Calculated properties

1. reaction H2O2 + Sn(OH)3(OIn(OH)2(H2O)) → Sn(OH)3(OOH) + In(OH)3(H2O) in aqueous solution, undissociated molecules at 1 mol/L in pure water, no explicit solvent: DLPNO-CCSD(T)/CBS//B3LYP-D4 plus ωB97M-V/SMD solvation (remark: checked against only a few measurements) ΔrG(25 °C) 22.5 kJ/mol
2. disilicon dinitride oxide (Si2N2O) (space group Cmc2_1), substitutional Zn on the Si site, net spin 1 μB at charge -1 and 0 μB at charge -2: HISS (remark: such values missed their lab check) classical (Franck-Condon) emission energy for radiative electron capture at charge -1 3.85 eV, vertical photoionization energy for electron emission from charge state -2 6.05 eV, vertical emission energy for radiative capture of a hole by the defect in charge state -2 1.38 eV, E_abs for hole photoemission to the valence band from q = -1 (vertical) 3.58 eV
3. C-type yttrium(III) oxide, interstitial H atom, charge 0, spin 1/2, about C3 symmetry, nucleus: O with 4 Y at 2.26 to 2.32 Å and 1 H at 2.44 Å, 2.44 Å from the atom with the most spin, mean of 3 alike: r2SCAN on HSE06 geometries (remark: this charge is never the stable one) ¹⁷O quadrupole coupling constant -1.14 MHz, spin-up minus spin-down electron count in the atom's Voronoi cell 0.076 electrons
4. gaseous ReO3H, name: hydridotrioxorhenium: PBE0-D3(BJ)//ωB97X-D3(BJ) (remark: not checked against measurements) vertical ionisation energy (VIE) 12.33 eV, adiabatic ionisation potential (AIP) for forming the rearranged cation 9.78 eV, electron affinity (vertical) 1.42 eV, adiabatic electron affinity (EA_a) 1.71 eV, vertical detachment energy (VDE) of the anion 2.17 eV
5. clean W(110), F atom (bonded to 2 W of the surface; one of 2 alike) of reacted hexafluorobutadiene (split into 3 × F (on W) and C4F3 (on W)), coverage 0.88 per nm²: r2SCAN ΔSCF on r2SCAN+rVV10 geometries (remark: not checked against measurements; other products may be lower) ΔEB(F 1s) vs. C4F6(g) (F bound to C, 1.31 Å from its heavy neighbor) after adding the work function Φ of the adsorbate-free surface -5.71 eV, initial-state part of the F 1s shift (relative to F bonded to C in gaseous C4F6, 1.31 Å from its heavy neighbour, after adding the adsorbate-free surface's work function) -1.75 eV, final-state (screening) part of the F 1s shift (relative to F bonded to C in gaseous C4F6, 1.31 Å from its heavy neighbour, after adding the adsorbate-free surface's work function) -3.96 eV
6. Si(001)/Si4O5N2 interface, Si dangling bond (backed by three Si, a centre of the Pb family) with added S near the interface, 0.9 Å into the Si from interface 1: DFT-r2SCAN (remark: one site in one model; the site was built around H, so may be tight; a lower structure may be missing; the passivant also bonds to other atoms; includes a wider rearrangement of the stack; not checked against measurements) binding energy relative to an isolated S atom with the Fermi level at the Si valence band maximum (positive = bound) 3.86 eV, E_bind (isolated S atom reference, EF = EV + Eg/2 of Si, > 0 if bound) 3.48 eV
7. *SiHCH3 → *CH3 + *SiH on the Si-terminated (112) facet of tetragonal-phase MoSi2: optB88-vdW//rev-vdW-DF2 (remark: the same calculation in rev-vdW-DF2 missed its lab check) activation energy (Ea) relative to the adsorbed reactant state 1.16 eV
8. an isolated pair of neutral Ne and Bi atoms, lowest electronic state found, head-on collision, by centre-of-mass energy: scalar-relativistic LDA (remark: not checked against measurements; lacks spin-orbit coupling, which matters here) r_min(E = 1 eV) 2.245 angstrom, r_min(E = 3 eV) 1.890 angstrom, r_min(E = 10 eV) 1.550 angstrom, r_min(E = 30 eV) 1.288 angstrom, r_min(E = 100 eV) 1.019 angstrom
9. 4H-SiC (space group P63mc), interstitial Co, in the lowest form on its migration path: DFT-HSE06 (remark: the supercell may bias an open shell's anisotropy; not checked against measurements) lowest principal value of the force dipole tensor at defect charge q = 0 (positive when it dilates the crystal) 11.8 eV, intermediate principal elastic dipole component, charge 0 (sign convention: positive = expansive) 12.3 eV, elastic dipole tensor, max. principal value (q = 0, > 0 for expansion) 13.6 eV
10. free pair of neutral iron and silver atoms, lowest electronic state found, relative to the separate atoms: scalar-relativistic PBE0 (remark: not checked against measurements) interaction energy at a separation of 1.3 Å 35.02 eV, interaction energy at a separation of 1.4 Å 23.09 eV, interaction energy at a separation of 1.5 Å 14.63 eV, interaction energy at a separation of 1.6 Å 9.101 eV, interaction energy at a separation of 1.8 Å 3.147 eV, interaction energy at a separation of 2 Å 0.564 eV
11. diamond cubic elemental silicon (space group Fd-3m), interstitial C atom, charge +1, spin 1/2, about C2v symmetry, nucleus: Si with 1 C at 1.85 Å and 3 Si at 2.34 to 2.45 Å, 1.85 Å from the atom with the most spin, mean of 2 alike: PBEsol on HSE06 geometries (remark: another electronic state than HSE06's; the isotropic part lacks core polarization) isotropic part of the ²⁹Si hyperfine tensor 8.43 MHz, ²⁹Si anisotropic hyperfine parameter b (with A∥ = a + 2b) 0.73 MHz
12. aluminium (Al) (space group Fm-3m), impurity-diffusion jump of one molybdenum atom into a neighboring aluminum vacancy, 2.83 Å jump with fractional vector 0, 0.5, 0.5: PBEsol + a wind-force scattering model (remark: the same calculation in r2SCAN missed its lab check) electron-wind coefficient K = Z*_wind ρ for current along the jump (negative for a push along the electron flow) -1533 μΩ cm
13. tetragonal (P42/nmc) HfO2 with Si on 12.5% of the cation sites, with the dopants filling adjacent cation planes in turn, normal to the polar phase's a axis, stress-free, Hf28Si4O64 cell: DFT-HSE06 (remark: not checked against measurements; the tetragonal cell is distorted, and is tetragonal only on average) shortest lattice parameter of the pseudocubic cell 5.059 angstrom, pseudocubic lattice parameter bpc, with apc ≤ bpc ≤ cpc 5.083 angstrom, maximum pseudocubic lattice parameter 5.148 angstrom
14. pristine (010) facet of Pnma NiSi (smallest lattice constant b), O atom (bonded to H and C, and to Ni of the surface) of intact adsorbed EtCOOH, coverage 0.89 per nm²: PBEsol ΔSCF on r2SCAN+rVV10 geometries (remark: its lab check passed, but had no case like this; the thin slab distorts; the surface is metastable, as it has a lower form; at best metastable, as a reacted form is lower; a bond of the surface opens) EB(O 1s) (EF = 0, calibrated to one experimental line) 532.42 eV
15. diamond-cubic Ge (space group Fd-3m), interstitial C: r2SCAN with HSE06 band edges (remark: a lower state may be missing; this method missed its lab check) most positive stable charge 1 e, minimum stable charge q_min -1 e
16. MgCu4Sn (space group F-43m), r2SCAN structure: r2SCAN+SOC + Boltzmann transport with a constant mean free path (remark: the same calculation in r2SCAN missed its lab check; the mean Hall coefficient's sign depends on the scattering that is assumed) normal Hall coefficient at 295 K (low field, negative for n-type conduction) 3.75 ×10⁻¹⁰ m³/C